| crystal | case | method | remark | ¹⁷O quadrupolar coupling constant C_Q [MHz] | asymmetry η_Q of the quadrupole coupling tensor |
|---|---|---|---|---|---|
| amorphous InGaZnO4 | O atom (bonded to 2 In and 2 Zn; 3.32 Å from the defect) at interstitial H (charge -1; as a hydroxyl; nearest metals Ga at 2.5 Å, Ga at 2.5 Å, Ga at 2.8 Å, Ga at 2.9 Å and In at 3.0 Å) | r2SCAN | such values missed their lab check; a learned potential made the glass; metals trap two of the electrons, and in HSE06 such forms are almost never as stable as charge +1; includes a lasting rearrangement of the glass | 2.16 | 0.80 |